Calculated properties

r²SCAN predicts that substitutional Ru on the Si sublattice at the (211) twin boundary in C11b MoSi₂ (solute swapped for a Si atom 2.0 Å from the plane of the boundary, one per 0.85 nm² of boundary area) (remark: not checked against measurements; may not be fully relaxed) has an impurity segregation energy with respect to a substitutional lattice site in bulk MoSi₂ (negative if bound) of -1.57 eV.